Simulation summary

- monoclinic Cd2Ir2Al3Sn (Cm): vdW-DF-C09 (remark: doubtful: it includes the strain energy of another functional's geometry) mixing energy relative to CdIrSn2 and CdIrAl2 in the Cmcm structure -12.30 meV/atom